Relaxed structures from a DFT study of Ta on Al's site in Al4Sb3As (P-43m)

They can include metastable forms and reference structures, such as a clean host or a free molecule. Learned potentials proposed many of the starting structures, and made any amorphous part.

A periodic cell (Al23As6Sb18Ta, charge +2), relaxed in r2SCAN+rVV10 with forces of up to 0.11 eV/Å left:
48
Lattice="-6.0351 -6.0351 6.0351 -6.0351 6.0351 6.0351 -6.0351 0 -12.0703" pbc="T T T"
Al -7.503 1.406 -7.46
Sb -9.044 -3.001 -6.013
As -6.028 0.012 -6.031
Sb -9.042 3.018 -6.039
Ta -10.652 -4.647 -4.63
Al -10.624 1.447 -4.59
Al -4.598 1.464 -4.572
Al -7.438 -1.404 -4.534
Sb -12.021 -3.005 -3.007
Sb -15.072 -0.011 -3.02
Sb -9.048 0.025 -3.019
Sb -3.039 -0.008 -3.03
Sb -12.078 3.021 -3.016
Al -13.484 1.403 -1.466
Al -10.551 -1.401 -1.395
Al -4.595 -1.435 -1.442
Al -7.469 1.46 -1.441
Al -10.662 4.569 -1.42
Sb -9.045 -3.024 0.023
As -12.049 0.011 0.011
As -6.041 0 -0.005
Sb -9.037 3.035 -0.01
Al -13.48 -1.463 1.413
Al -4.607 1.438 1.447
Al -10.589 1.458 1.447
Al -7.486 4.606 1.444
Al -7.471 -1.434 1.451
Sb -12.068 -2.997 3.035
Sb -6.035 -3.03 3.007
Sb -15.062 0.022 3.048
Sb -9.043 -0.001 3.017
Sb -3.026 -0.005 3.024
Sb -12.045 3.014 3.011
Sb -6.06 3.009 2.997
Al -7.533 -4.562 4.543
Al -4.564 4.537 4.535
Al -10.606 -1.435 4.592
Al -4.648 -1.426 4.569
Al -13.45 1.498 4.646
Al -7.493 1.456 4.58
Sb -9.064 -3.028 6.044
As -12.056 -0.008 6.045
As -6.039 0.019 6.033
Sb -9.077 3.007 6.02
As -6.091 5.969 5.972
Al -7.49 -1.433 7.433
Al -10.614 1.44 7.482
Al -7.54 4.542 7.502

A periodic cell (Al23As6Sb18Ta, atomic moments summing to 1.3 μB), relaxed in r2SCAN+rVV10 with forces of up to 0.15 eV/Å left:
48
Lattice="-6.0351 -6.0351 6.0351 -6.0351 6.0351 6.0351 -6.0351 0 -12.0703" pbc="T T T"
Al -7.488 1.451 -7.472
Sb -9.008 -2.972 -6.051
As -12.066 0.013 -6.033
As -6.028 0.011 -6.041
Sb -9.049 3.022 -6.028
Ta -10.664 -4.636 -4.637
Al -13.516 -1.425 -4.585
Al -7.455 -1.419 -4.575
Al -10.616 1.452 -4.585
Al -4.588 1.455 -4.596
Sb -12.075 -2.974 -2.98
Sb -6.027 -3.012 -3.012
Sb -15.087 0.006 -3.005
Sb -9.045 0.01 -3.014
Sb -3.034 -0.005 -3.04
Sb -12.063 3.023 -3.023
Al -13.494 1.452 -1.452
Al -10.6 -1.419 -1.418
Al -4.585 -1.446 -1.447
Al -7.477 1.457 -1.448
Al -10.623 4.58 -1.433
Sb -9.04 -3.01 0.012
As -12.061 0.013 0.014
As -6.034 -0.001 -0.009
Sb -9.05 3.013 0.008
Al -13.497 -1.452 1.45
Al -4.582 1.438 1.429
Al -7.484 4.587 1.446
Al -7.472 -1.44 1.456
Al -10.615 1.453 1.46
Sb -12.055 -3.017 3.024
Sb -6.032 -3.013 3.026
Sb -9.047 0.004 3.023
Sb -3.011 0.009 3.008
Sb -6.04 2.992 2.989
Sb -15.048 -0.015 3.059
Al -7.517 -4.586 4.551
Al -10.611 -1.445 4.593
Al -4.585 -1.424 4.584
Al -13.491 1.462 4.616
Al -7.48 1.451 4.591
Al -4.585 4.544 4.55
Sb -9.044 -3.013 6.038
As -12.066 -0.008 6.046
Sb -9.081 2.992 6.034
As -6.117 5.948 5.951
Al -10.634 1.437 7.498
Al -7.522 4.546 7.483

A periodic cell (Al23As6Sb18Ta, charge -2, atomic moments summing to 1.2 μB), relaxed in r2SCAN+rVV10 with forces of up to 0.11 eV/Å left:
48
Lattice="-6.0351 -6.0351 6.0351 -6.0351 6.0351 6.0351 -6.0351 0 -12.0703" pbc="T T T"
Sb -8.998 0.066 -9.07
Al -10.503 4.412 -7.565
Al -10.551 -1.404 -7.499
Al -7.355 1.486 -7.518
As -5.995 -0.002 -6.015
Sb -8.972 2.951 -6.014
Sb -9.184 -3.042 -5.944
Ta -11.049 -4.951 -5.026
Al -7.511 -1.466 -4.627
Al -10.619 1.427 -4.584
Al -13.535 -1.413 -4.516
Al -4.511 1.382 -4.518
Al -13.609 4.401 -4.467
Sb -11.974 -3.054 -3.154
Sb -6.021 -2.983 -3.02
Sb -9.033 0 -2.999
Sb -15.101 0.064 -2.966
Sb -12.041 2.959 -2.936
Sb -2.82 0.221 -2.822
Al -10.663 -1.471 -1.486
Al -4.485 -1.396 -1.521
Al -7.465 1.487 -1.45
Al -10.568 4.658 -1.489
Al -13.561 1.499 -1.334
As -6.013 -0.013 -0.069
Sb -9.084 -3.009 0.006
As -12.079 -0.011 0.013
Sb -9.044 3.061 0.007
Al -7.493 -1.411 1.404
Al -4.56 1.423 1.365
Al -10.639 1.472 1.426
Al -13.562 -1.39 1.498
Al -7.545 4.648 1.546
Sb -15.178 0.188 2.917
Sb -6.018 2.947 2.942
Sb -12.059 -2.996 2.992
Sb -6.019 -2.913 2.979
Sb -9.059 0.029 3.001
Al -10.66 -1.397 4.585
Al -13.543 1.467 4.574
Al -7.469 1.457 4.598
Al -6.918 -4.17 5.143
As -6.318 5.452 5.763
Sb -9.087 -2.919 6.039
As -6.036 -0.007 6.037
As -12.147 0.001 6.053
Sb -9.135 2.933 6.052
Al -10.71 1.416 7.509

A periodic cell (Al23As6Sb18Ta, charge -2, atomic moments summing to 2 μB), relaxed in r2SCAN+rVV10 with forces of up to 0.13 eV/Å left:
48
Lattice="-6.0351 -6.0351 6.0351 -6.0351 6.0351 6.0351 -6.0351 0 -12.0703" pbc="T T T"
Sb -9.001 0.025 -9.079
Al -10.561 -1.407 -7.473
Al -7.392 1.478 -7.512
Sb -9.04 -2.941 -5.969
As -12.067 0.009 -6.032
As -5.964 0.033 -6.043
Sb -8.996 2.965 -6.023
Ta -10.971 -4.654 -4.96
Al -7.431 -1.385 -4.604
Al -10.614 1.441 -4.581
Al -4.534 1.457 -4.568
Al -13.512 -1.405 -4.527
Sb -12.001 -2.956 -3.026
Sb -6.03 -2.984 -3.003
Sb -15.122 0.034 -2.974
Sb -9.029 0.016 -2.995
Sb -12.045 2.969 -2.954
Sb -2.924 0.123 -2.924
Al -4.531 -1.425 -1.469
Al -10.564 4.627 -1.488
Al -10.637 -1.398 -1.411
Al -13.549 1.483 -1.368
Al -7.463 1.483 -1.436
Sb -9.039 -2.993 -0.006
As -12.09 0.02 0.05
As -6.015 -0.005 -0.029
Sb -9.053 3.04 0.02
Al -7.459 -1.444 1.445
Al -4.545 1.427 1.387
Al -13.563 -1.414 1.497
Al -10.634 1.475 1.464
Al -7.512 4.615 1.496
Sb -15.219 0.121 2.882
Sb -6.026 2.946 2.939
Sb -12.055 -2.996 3.011
Sb -6.015 -2.974 3.045
Sb -9.046 0.008 3.012
Al -13.576 1.432 4.528
Al -4.529 4.424 4.522
Al -10.621 -1.437 4.602
Al -7.47 1.453 4.595
Al -7.242 -4.528 4.827
As -6.223 5.563 5.87
Sb -9.028 -2.97 6.049
As -12.131 -0.009 6.023
Sb -9.132 2.928 6.047
Al -10.709 1.414 7.502
Al -7.553 4.406 7.551

A periodic cell (Al23As6Sb18Ta, charge -4), relaxed in r2SCAN+rVV10 with forces of up to 0.21 eV/Å left:
48
Lattice="-6.0351 -6.0351 6.0351 -6.0351 6.0351 6.0351 -6.0351 0 -12.0703" pbc="T T T"
Al -6.974 -0.964 -10.178
Al -10.598 -1.461 -7.476
Al -7.438 1.455 -7.532
As -6.057 -0.083 -6.07
Sb -9.269 -3.2 -5.98
Sb -8.96 2.923 -5.986
Ta -11.288 -5.274 -5.283
Al -7.579 -1.566 -4.662
Al -13.511 -1.462 -4.554
Al -4.593 1.346 -4.585
Al -10.648 1.411 -4.614
Sb -12.02 -3.216 -3.236
Sb -9.07 -0.041 -3.033
Sb -2.911 0.176 -2.907
Sb -12.006 2.942 -2.92
Al -10.726 -1.558 -1.569
Al -4.457 -1.467 -1.459
Al -7.48 1.443 -1.459
Al -13.586 1.476 -1.421
Al -10.511 4.567 -1.449
Al -16.203 -0.991 -0.983
As -6.033 -0.028 -0.056
Sb -9.124 -3.035 -0.031
As -12.13 -0.071 -0.038
Sb -8.985 3.013 0.076
Al -7.527 -1.424 1.398
Al -10.662 1.411 1.395
Al -13.557 -1.46 1.529
Al -4.648 1.463 1.451
Al -7.444 4.6 1.597
Sb -15.282 0.066 2.833
Sb -6.026 -2.94 2.928
Sb -12.037 -3.032 3.015
Sb -9.048 0.053 3.018
Sb -12.059 3.015 3.005
Sb -3.072 0.038 3.053
Sb -5.834 3.122 3.132
Al -13.635 1.417 4.474
Al -10.653 -1.397 4.589
Al -7.465 1.576 4.596
Al -7.069 -4.222 5.002
As -6.664 5.337 5.393
As -12.177 0.009 5.995
As -6.076 -0.025 5.998
Sb -9.138 -2.939 6.062
Sb -8.956 3.11 6.207
Al -10.654 1.472 7.383
Sb -9.026 0.064 8.967

A periodic cell (Al23As6Sb18Ta, charge -4, atomic moments summing to 1.1 μB), relaxed in r2SCAN+rVV10 with forces of up to 0.18 eV/Å left:
48
Lattice="-6.0351 -6.0351 6.0351 -6.0351 6.0351 6.0351 -6.0351 0 -12.0703" pbc="T T T"
Al -6.78 -0.684 -10.08
Al -7.509 1.486 -7.564
Al -10.597 -1.482 -7.434
As -6.065 -0.034 -6.14
Sb -9.021 2.994 -6.026
Sb -9.134 -3.126 -5.93
Ta -10.997 -5.043 -5.027
Al -7.513 -1.475 -4.666
Al -4.648 1.397 -4.68
Al -13.467 -1.467 -4.561
Al -10.642 1.457 -4.62
Sb -11.976 -3.149 -3.144
Sb -9.072 -0.021 -3.051
Sb -3.089 -0.034 -3.116
Sb -12.065 2.995 -2.997
Sb -6.011 2.979 -3.021
Al -10.707 -1.488 -1.514
Al -7.482 1.406 -1.459
Al -10.536 4.535 -1.471
Al -4.498 -1.575 -1.423
Al -13.573 1.483 -1.443
Al -16.257 -0.812 -0.881
As -6.023 -0.08 -0.066
Sb -9.078 -3.028 -0.039
As -12.125 -0.04 -0.009
Sb -9.025 2.957 0.055
Al -7.489 -1.469 1.431
Al -10.659 1.385 1.436
Al -13.568 -1.461 1.515
Al -4.702 1.431 1.466
Al -7.409 4.468 1.54
Sb -15.205 0.048 2.923
Sb -6.013 -3.031 2.983
Sb -9.047 -0.009 3.032
Sb -3.084 -0.017 3.013
Sb -12.087 3.005 2.995
Sb -5.822 3.103 3.16
Al -7.628 -4.519 4.474
Al -13.583 1.386 4.521
Al -10.635 -1.461 4.614
Al -7.496 1.566 4.577
As -6.596 5.646 5.548
As -12.156 -0.05 6.024
As -6.065 0.004 5.996
Sb -9.093 -3.02 6.082
Sb -8.952 3.079 6.212
Al -10.619 1.428 7.362
Sb -9.03 0.022 8.98

A periodic cell (Al23As6Sb18Ta, charge -3, atomic moments summing to 0.6 μB), relaxed in r2SCAN+rVV10 with forces of up to 0.24 eV/Å left:
48
Lattice="-6.0351 -6.0351 6.0351 -6.0351 6.0351 6.0351 -6.0351 0 -12.0703" pbc="T T T"
Al -7.504 -1.523 -10.425
Sb -9.053 0.061 -9.033
Al -10.562 -1.424 -7.477
Al -7.376 1.464 -7.536
Sb -9.248 -3.183 -5.99
As -6.05 -0.069 -6.049
Sb -8.941 2.936 -6.017
Ta -11.237 -5.207 -5.209
Al -7.578 -1.559 -4.645
Al -10.612 1.419 -4.623
Al -4.574 1.352 -4.568
Al -13.513 -1.453 -4.546
Sb -11.967 -3.15 -3.211
Sb -15.044 0.067 -3.058
Sb -6.011 -3.001 -3.023
Sb -9.045 -0.014 -3.023
Sb -2.873 0.195 -2.902
Sb -11.979 2.971 -2.945
Al -10.679 -1.514 -1.531
Al -4.481 -1.394 -1.486
Al -7.464 1.471 -1.453
Al -10.521 4.628 -1.46
Al -13.539 1.502 -1.417
Al -16.226 -0.971 -0.935
Sb -9.106 -3.033 -0.016
As -12.108 -0.05 -0.023
As -6.029 -0.001 -0.033
Sb -9.006 3.036 0.047
Al -7.522 -1.419 1.4
Al -10.649 1.435 1.401
Al -13.535 -1.46 1.52
Al -4.637 1.486 1.463
Al -7.461 4.586 1.595
Sb -15.226 0.098 2.842
Sb -6.007 -2.909 2.942
Sb -12.018 -3.018 3.02
Sb -9.033 0.066 3.011
Sb -5.82 3.154 3.149
Al -13.597 1.438 4.504
Al -10.627 -1.386 4.588
Al -7.411 1.55 4.564
Al -6.996 -4.164 5.057
As -6.694 5.406 5.533
As -12.17 -0.009 6.011
As -6.056 -0.014 6.013
Sb -9.114 -2.935 6.062
Sb -9.088 2.973 6.099
Al -10.7 1.409 7.459

A periodic cell (Al23As6Sb18Ta, charge -1, atomic moments summing to 1.7 μB), relaxed in r2SCAN+rVV10 with forces of up to 0.15 eV/Å left:
48
Lattice="-6.0351 -6.0351 6.0351 -6.0351 6.0351 6.0351 -6.0351 0 -12.0703" pbc="T T T"
Sb -9.04 0.02 -9.038
Al -7.446 1.504 -7.501
Al -10.573 -1.441 -7.438
As -6.026 0.029 -6.057
Sb -9.048 -3.013 -5.95
As -12.056 0.011 -6.02
Sb -9.029 3.033 -6.018
Ta -10.819 -4.803 -4.799
Al -7.453 -1.413 -4.602
Al -10.607 1.462 -4.577
Al -4.596 1.474 -4.62
Al -13.471 -1.446 -4.539
Sb -3.054 0.012 -3.061
Sb -11.969 -3.015 -3.026
Sb -6.03 -2.998 -3.005
Sb -15.058 0.01 -2.983
Sb -9.034 0.012 -3.011
Sb -12.05 3.032 -3
Al -10.583 4.634 -1.462
Al -4.571 -1.45 -1.447
Al -10.619 -1.413 -1.425
Al -13.507 1.498 -1.4
Al -7.474 1.466 -1.448
Sb -9.028 -2.988 0.01
As -12.06 0.024 0.026
As -6.028 -0.005 -0.015
Sb -9.054 3.023 0.003
Al -4.571 1.42 1.422
Al -13.522 -1.4 1.489
Al -7.46 -1.437 1.467
Al -10.618 1.465 1.468
Al -7.485 4.582 1.456
Sb -12.056 -3.002 3.023
Sb -6.006 -2.999 3.041
Sb -9.041 0.01 3.032
Sb -15.081 0.094 3.022
Sb -6.028 2.97 2.977
Al -7.539 -4.557 4.529
Al -4.562 4.522 4.534
Al -10.609 -1.442 4.606
Al -7.467 1.45 4.607
Al -13.49 1.455 4.618
As -6.272 5.808 5.811
Sb -9.033 -3 6.057
As -12.066 -0.01 6.063
Sb -9.094 2.967 6.053
Al -10.632 1.412 7.521
Al -7.544 4.524 7.517

A periodic cell (Al23As6Sb18Ta, charge +1, atomic moments summing to 0.7 μB), relaxed in r2SCAN+rVV10 with forces of up to 0.16 eV/Å left:
48
Lattice="-6.0351 -6.0351 6.0351 -6.0351 6.0351 6.0351 -6.0351 0 -12.0703" pbc="T T T"
Al -7.482 1.434 -7.474
Sb -9.04 -2.947 -6.011
As -6.019 0.022 -6.034
Sb -9.036 3.022 -6.032
Ta -10.688 -4.628 -4.65
Al -10.622 1.455 -4.582
Al -4.586 1.462 -4.577
Al -7.438 -1.399 -4.547
Sb -12.039 -2.947 -2.998
Sb -15.09 0.007 -3.006
Sb -9.046 0.024 -3.009
Sb -3.031 -0.006 -3.024
Sb -12.075 3.023 -2.999
Al -10.574 -1.398 -1.393
Al -4.588 -1.441 -1.437
Al -13.509 1.434 -1.438
Al -7.471 1.459 -1.435
Al -10.632 4.581 -1.42
Sb -9.041 -3.015 0.02
As -12.062 0.02 0.023
As -6.035 0 -0.001
Sb -9.043 3.023 0.006
Al -13.487 -1.452 1.444
Al -4.593 1.442 1.439
Al -7.485 4.599 1.447
Al -7.472 -1.438 1.457
Al -10.604 1.46 1.459
Sb -12.062 -3.012 3.033
Sb -6.032 -3.015 3.023
Sb -15.075 0 3.034
Sb -9.048 0.002 3.021
Sb -3.018 0.009 3.018
Sb -12.053 3.022 3.023
Sb -6.051 3.001 2.993
Al -4.57 4.532 4.542
Al -7.519 -4.567 4.557
Al -10.612 -1.44 4.591
Al -4.618 -1.412 4.58
Al -13.485 1.48 4.62
Al -7.491 1.457 4.583
Sb -9.054 -3.013 6.046
As -12.07 -0.006 6.038
As -6.04 0.029 6.036
Sb -9.081 2.996 6.033
As -6.109 5.936 5.965
Al -7.491 -1.412 7.461
Al -10.634 1.44 7.49
Al -7.538 4.533 7.506

A periodic cell (Al23As6Sb18Ta, charge -2, atomic moments summing to 1.3 μB), relaxed in r2SCAN+rVV10 with forces of up to 0.23 eV/Å left:
48
Lattice="-6.0351 -6.0351 6.0351 -6.0351 6.0351 6.0351 -6.0351 0 -12.0703" pbc="T T T"
Sb -9.018 0.017 -9.062
Al -10.558 -1.444 -7.46
Al -7.42 1.488 -7.509
Al -10.539 4.475 -7.54
As -12.061 -0.003 -6.034
As -6.024 0.001 -6.043
Sb -9.002 2.998 -6.009
Sb -9.133 -3.063 -5.932
Ta -10.966 -4.913 -4.934
Al -7.498 -1.444 -4.615
Al -10.621 1.45 -4.578
Al -4.592 1.447 -4.593
Al -13.478 -1.463 -4.548
Al -13.53 4.51 -4.523
Sb -11.962 -3.067 -3.09
Sb -6.04 -2.997 -3.013
Sb -15.061 0.008 -2.998
Sb -9.045 0.004 -3.005
Sb -2.989 0.084 -2.99
Sb -12.048 3.006 -2.967
Al -10.66 -1.436 -1.458
Al -4.545 -1.449 -1.469
Al -10.57 4.641 -1.468
Al -13.546 1.499 -1.383
Al -7.473 1.466 -1.446
Sb -9.072 -2.995 0
As -12.089 0.012 0.015
As -6.023 -0.014 -0.033
Sb -9.05 3.03 0.016
Al -7.482 -1.439 1.435
Al -4.564 1.414 1.4
Al -13.555 -1.38 1.503
Al -10.639 1.455 1.453
Al -7.493 4.604 1.485
Sb -12.073 -2.996 3.016
Sb -6.005 -2.964 3.002
Sb -9.047 0.015 3.016
Sb -15.167 0.143 2.951
Sb -6.014 2.956 2.964
Al -7.404 -4.475 4.648
Al -10.635 -1.424 4.595
Al -13.542 1.45 4.59
Al -7.466 1.453 4.601
As -6.325 5.632 5.713
Sb -9.062 -2.976 6.037
As -12.104 0.004 6.051
Sb -9.091 2.959 6.067
Al -10.656 1.409 7.511

A periodic cell (Al47As12Sb36Ta, charge +2), relaxed in r2SCAN+rVV10 with forces of up to 0.12 eV/Å left:
96
Lattice="6.0351 12.0703 6.0351 6.0351 6.0351 -12.0703 -6.0351 12.0703 -6.0351" pbc="T T T"
Al 4.568 13.523 -13.534
Al 1.394 16.635 -13.493
Al 4.641 19.607 -13.461
Al 4.598 25.591 -13.505
As 6.032 12.095 -12.071
Sb 3.018 15.102 -12.07
As 6.033 24.134 -12.069
As -0.003 18.102 -12.046
Sb 3.011 21.118 -12.038
Al 4.563 10.646 -10.675
Al 1.439 13.509 -10.631
Al 7.479 13.545 -10.625
Al -1.467 16.641 -10.617
Al 4.582 16.666 -10.613
Al 1.443 19.546 -10.593
Al 7.481 19.566 -10.623
Al 4.597 22.702 -10.605
Sb 6.028 15.094 -9.053
Sb 9.032 18.083 -9.071
Sb 3.013 24.137 -9.051
Sb 9.047 24.13 -9.055
Sb 6.031 27.141 -9.058
Sb 6.062 9.066 -9.037
Sb 3.031 12.071 -9.049
Sb 0 15.091 -9.042
Sb 3.018 18.102 -9.042
Sb 0 21.123 -9.043
Sb 6.031 21.117 -9.049
Al 4.562 7.43 -7.457
Al 1.452 10.605 -7.499
Al -1.423 13.465 -7.507
Al 4.594 13.526 -7.481
Al 1.457 16.652 -7.473
Al 7.466 16.663 -7.479
Al 4.583 19.555 -7.476
Al 10.565 19.581 -7.538
Al 1.449 22.692 -7.478
Al 7.472 22.695 -7.486
Al 4.58 25.578 -7.478
Al 7.533 10.676 -7.426
Sb 9.027 15.071 -6.053
As 12.008 18.045 -6.094
Sb 3.027 9.055 -6.033
As 0.022 12.067 -6.037
As 6.026 12.073 -6.024
Sb -3.003 15.102 -6.006
Sb 3.025 15.087 -6.033
As 0.008 18.109 -6.042
As 6.026 18.104 -6.034
Sb 3.016 21.124 -6.035
Sb 9.033 21.115 -6.034
As 6.032 24.137 -6.035
Al 1.438 7.474 -4.594
Al -1.425 10.6 -4.639
Al 4.594 10.616 -4.576
Ta -4.64 13.471 -4.639
Al 1.475 13.511 -4.59
Al 7.48 13.517 -4.572
Al 10.568 16.603 -4.561
Al 4.59 16.657 -4.584
Al 7.462 19.549 -4.587
Al 1.461 19.552 -4.588
Al 4.59 22.686 -4.594
Al -1.393 16.711 -4.535
Sb 3.018 6.036 -3.001
Sb -0.002 9.066 -3.014
Sb -3.007 12.104 -3.005
Sb 3.026 12.067 -3.016
Sb 0.029 15.082 -3.023
Sb 6.033 15.09 -3.016
Sb 3.018 18.103 -3.021
Sb 9.037 18.103 -3.023
Sb -0.019 21.106 -3.04
Sb 6.025 21.119 -3.018
Sb 3.01 24.137 -3.032
Al 1.392 4.61 -1.47
Al 1.456 10.63 -1.45
Al 4.59 19.542 -1.452
Al 1.471 22.639 -1.499
Al 4.587 7.491 -1.439
Al 4.591 13.52 -1.45
Al 1.462 16.668 -1.437
Al 7.475 16.651 -1.443
Sb 3.017 9.058 -0.004
As 0.004 12.061 0.006
As 6.034 12.069 -0.007
Sb 3.017 15.083 -0.003
Sb 9.048 15.083 -0.007
As 6.032 18.101 0
Sb 3.011 21.107 -0.003
Al 4.589 10.628 1.435
Al 7.479 13.513 1.431
Al 4.58 16.66 1.439
Al 1.446 19.536 1.448
Sb 3.012 6.062 3.014
Sb 6.032 15.08 2.999

A periodic cell (Al47As12Sb36Ta, atomic moments summing to 1.2 μB), relaxed in r2SCAN+rVV10:
96
Lattice="6.0351 12.0703 6.0351 6.0351 6.0351 -12.0703 -6.0351 12.0703 -6.0351" pbc="T T T"
Al 1.443 16.654 -13.511
Sb 3.015 15.08 -12.073
As -0.003 18.101 -12.067
Sb 3.016 21.123 -12.065
Al 4.584 10.629 -10.628
Al 1.445 13.513 -10.63
Al -1.45 16.653 -10.626
Al 4.582 16.654 -10.628
Al 1.446 19.549 -10.623
Al 4.587 22.693 -10.62
Sb 3.009 12.069 -9.058
Sb 0.001 15.082 -9.064
Sb 6.026 15.082 -9.058
Sb 3.019 18.103 -9.056
Sb 6.035 21.123 -9.054
Sb 3.016 24.14 -9.052
Sb 6.034 27.157 -9.057
Sb 6.032 9.077 -9.027
Al 4.583 7.478 -7.475
Al 1.446 10.617 -7.487
Al 7.487 10.642 -7.46
Al -1.439 13.513 -7.489
Al 4.581 13.512 -7.487
Al 1.449 16.648 -7.492
Al 7.471 16.652 -7.487
Al 4.587 19.552 -7.486
Al 1.446 22.689 -7.485
Al 7.484 22.689 -7.481
Al 4.589 25.587 -7.486
As 0.011 18.106 -6.05
Sb 3.008 9.047 -6.036
As 0.004 12.066 -6.04
As 6.021 12.07 -6.025
Sb -2.992 15.112 -6.039
Sb 3.016 15.084 -6.038
Sb 9.023 15.061 -6.046
As 6.033 18.102 -6.037
Sb 3.022 21.125 -6.039
Sb 9.053 21.118 -6.036
As 6.034 24.136 -6.04
Al 1.441 7.479 -4.592
Al -1.44 10.619 -4.594
Al 4.579 10.613 -4.588
Ta -4.639 13.469 -4.64
Al 1.448 13.514 -4.59
Al 7.467 13.509 -4.579
Al 10.584 16.618 -4.594
Al -1.424 16.677 -4.585
Al 4.586 16.654 -4.59
Al 1.457 19.544 -4.604
Al 7.482 19.549 -4.589
Al 4.589 22.694 -4.588
Sb 3.013 6.034 -3.028
Sb -0.002 9.046 -3.022
Sb 6.033 9.049 -3.02
Sb -2.997 12.067 -2.998
Sb 3.016 12.067 -3.019
Sb 0.006 15.088 -3.02
Sb 6.032 15.09 -3.014
Sb 3.019 18.105 -3.021
Sb 9.053 18.102 -3.021
Sb -0.009 21.096 -3.048
Sb 6.033 21.118 -3.021
Sb 3.016 24.138 -3.019
Al 1.444 4.594 -1.453
Al -1.451 7.479 -1.453
Al 4.584 7.477 -1.455
Al 1.444 10.618 -1.455
Al -1.451 19.547 -1.452
Al 1.442 22.653 -1.487
Al -1.433 13.526 -1.434
Al 4.585 13.516 -1.449
Al 1.451 16.658 -1.45
Al 7.483 16.658 -1.448
Al 4.585 19.552 -1.447
As -0.002 6.037 -0.004
Sb 3.013 9.046 -0.01
As 0 12.063 -0.002
As 6.034 12.067 -0.003
Sb 3.017 15.088 -0.001
Sb 9.051 15.084 -0.003
As -0.001 18.102 -0.002
As 6.032 18.101 -0.002
Sb 3.014 21.122 -0.002
Al 1.446 7.482 1.445
Al 4.584 10.616 1.435
Al 1.437 13.52 1.436
Al 7.482 13.514 1.446
Al 4.59 16.654 1.448
Al 1.447 19.55 1.446
Sb 3.015 6.033 3.014
Sb 2.991 12.056 2.99
Sb 6.035 15.083 3.017
Sb 3.015 18.1 3.014
Al 4.549 13.511 4.548
As 5.954 11.987 5.953

A periodic cell (Al47As12Sb36Ta, charge -1, atomic moments summing to 1.7 μB), relaxed in r2SCAN+rVV10:
96
Lattice="6.0351 12.0703 6.0351 6.0351 6.0351 -12.0703 -6.0351 12.0703 -6.0351" pbc="T T T"
Sb 0.008 15.093 -15.086
Al 1.477 16.692 -13.544
Sb 3.023 9.055 -12.065
Sb 3.012 15.085 -12.085
As 0.002 18.105 -12.08
Sb 3.022 21.129 -12.081
Al 4.621 10.599 -10.596
Al 1.452 13.517 -10.629
Al 4.585 16.648 -10.633
Al -1.441 16.661 -10.631
Al 1.452 19.555 -10.639
Al 4.583 22.691 -10.624
Sb 6.12 9.031 -9.073
Sb -3.011 12.075 -9.051
Sb 3.015 12.059 -9.063
Sb -0.006 15.075 -9.063
Sb 6.026 15.075 -9.061
Sb 3.022 18.105 -9.065
Sb 6.041 21.126 -9.055
Sb 3.018 24.144 -9.052
Sb 3.021 6.04 -9.049
Al 4.618 7.511 -7.506
Al 1.443 10.626 -7.48
Al 7.462 10.63 -7.471
Al -1.468 13.546 -7.455
Al 4.575 13.509 -7.485
Al 1.452 16.646 -7.507
Al 7.472 16.647 -7.491
Al 4.589 19.554 -7.49
Al 1.448 22.689 -7.487
Al 7.49 22.692 -7.478
Al 4.594 25.594 -7.486
As 0.018 18.1 -6.07
Sb 3.01 9.041 -6.045
Sb -3.014 9.059 -6.029
As -0.006 12.07 -6.037
As 6.003 12.065 -6.02
Sb 8.999 15.035 -6.042
Sb -3.033 15.067 -5.953
Sb 3.012 15.085 -6.038
As 6.034 18.101 -6.038
Sb 3.028 21.129 -6.039
As 6.038 24.141 -6.041
Ta -4.799 13.31 -4.803
Al 1.444 7.481 -4.587
Al 4.567 10.61 -4.586
Al -1.471 10.658 -4.563
Al 1.435 13.52 -4.587
Al 7.443 13.492 -4.577
Al 10.552 16.587 -4.579
Al -1.433 16.666 -4.61
Al 4.585 16.654 -4.589
Al 1.46 19.527 -4.629
Al 7.486 19.55 -4.59
Al 4.593 22.702 -4.587
Sb -0.004 21.07 -3.073
Sb 0.008 3.02 -3.015
Sb -3.018 6.036 -3.02
Sb 3.011 6.024 -3.025
Sb 6.036 9.05 -3.026
Sb -0.012 9.051 -3.028
Sb 3.008 12.07 -3.017
Sb -3.043 12.159 -3.046
Sb -0.007 15.094 -3.016
Sb 6.033 15.094 -3.009
Sb -3.017 18.084 -3.019
Sb 3.021 18.109 -3.02
Sb 6.035 21.122 -3.021
Al 4.588 7.475 -1.464
Al 1.441 10.612 -1.454
Al 1.449 16.657 -1.454
Al -1.457 19.543 -1.46
Al 1.458 22.622 -1.52
Al 1.479 4.563 -1.418
Al -1.441 7.476 -1.445
Al -1.446 13.506 -1.449
Al 4.581 13.518 -1.448
Al 7.486 16.667 -1.445
Al 4.586 19.559 -1.443
As 0.002 6.025 -0.002
Sb 3.013 9.04 -0.012
As -0.003 12.056 -0.006
As 6.034 12.066 -0.003
Sb 3.016 15.091 0.003
Sb 9.051 15.087 -0.002
As -0.002 18.104 -0.003
As 6.031 18.106 0.001
Al 1.452 7.466 1.449
Al 4.582 10.611 1.435
Al 1.424 13.513 1.422
Al 7.482 13.514 1.449
Al 1.446 19.556 1.444
Al 4.594 16.657 1.452
Sb 2.975 12.059 2.973
Al 4.526 13.525 4.524
As 5.811 11.838 5.81
